Computed values

Formula, Functional, Electronic work function φ [eV], Ordering energy E_ord [meV], Stress in the film [N/m], Work of separation W_sep [J/m²]
strained MgO/NiO/MgO/Pd(100) (ε = +2%), PBE+U, 3.36, 89.8, -13.2, 0.743